CoAlGe (space group P4/nmm) | r²SCAN+rVV10 | mean atomic volume 14.0 Å^3/atom
InB4P5 (space group R3m) | HSE06 | mean atomic volume 13.9 Å^3/atom
Ba4Hf3SnO12 (space group P4/mmm, tetragonal) | LAK | mean atomic volume 14.7 Å^3/atom
MnCo2Ga3 (space group P4/mmm, tetragonal) | PBEsol | mean atomic volume 11.9 Å^3/atom
Ca2MgNBi (space group P4/mmm, tetragonal) | PBEsol | mean atomic volume 20.8 Å^3/atom
Zn2RuGa3 (space group R-3m, rhombohedral) | r2SCAN | mean atomic volume 15.6 Å^3/atom
InGaAsSb (space group P4mm, tetragonal), -0.75% biaxial strain in the (001) plane | r2SCAN | mean atomic volume 25.7 Å^3/atom
Si5CGe4 (space group I-4m2, tetragonal), at 12 GPa | r2SCAN | mean atomic volume 16.9 Å^3/atom
Sc2ZrZn (space group P4/mmm, tetragonal) | PET-MAD-S 1.6 (machine-learned potential) | mean atomic volume 21.4 Å^3/atom
CaMg7O8 (space group P3m1, trigonal) | PBEsol | mean atomic volume 12.4 Å^3/atom
Bi2O2BrI (space group P4mm) | LDA | mean atomic volume 21.6 Å^3/atom
Cu4SiP (space group R-3m, rhombohedral) | PBEsol | mean atomic volume 13.4 Å^3/atom